Within r2SCAN+rVV10, wurtzite GaN with Ca on 16.7% of the cation sites and Nb on 8.33% of the cation sites (stress-free, one quasi-random Ga36Ca8Nb4N48 cell) is found to have a Ga effective coordination number of 3.9, an average bond length lav of Ga of 1.956 Å, a Ca effective coordination number of 4.0, an average bond length lav of Ca of 2.264 Å, a Nb effective coordination number of 3.8 and an average bond length lav of Nb of 1.951 Å.
B on Si's site next to C on Si's site in beta-Si3N4 [P63/m] (charge +1, spin 1, about Cs symmetry, nucleus: N with 3 Si at 1.73 to 1.75 Å, 2.79 Å from the atom with the most spin, mean of 2 alike) was studied in PBEsol on HSE06 geometries, where its isotropic part of the nitrogen-14 hyperfine tensor equals 2.02 MHz, its axial part b of the ¹⁴N hyperfine interaction (A∥ = a_iso + 2b) equals 1.98 MHz, its ¹⁴N nuclear quadrupole coupling constant equals -1.72 MHz and its net spin within the atom's Voronoi cell equals 0.070 electrons.
The Ru_Si defect in 4H-SiC (4H phase, 1×10^20 cm^-3 neutral defects on hexagonal Si sites, average over crystal directions) was studied in PBEsol (partly with r2SCAN force constants) + T-matrix and Boltzmann transport (remark: the same calculation in r2SCAN missed its lab check; from a small supercell, whose images affect the defect strongly), where its lattice thermal conductivity κL at 200 K equals 252 W/(m K), its lattice thermal conductivity κL at 400 K equals 123 W/(m K) and its lattice thermal conductivity κL at 600 K equals 85.4 W/(m K).
The reaction HfCl4 → HfCl4* (between the inhibitors) at a full inhibitor layer of butanal (bound by butanal → C4H7O* + ½ H2; 5.6 per nm²), less one molecule per cell, on pristine TiN(100) (1.78 nm² periodic slab model) was studied in r2SCAN+rVV10 (remark: not checked against measurements), where its reaction energy from the separated reactants to the adsorbed products equals -1.92 eV.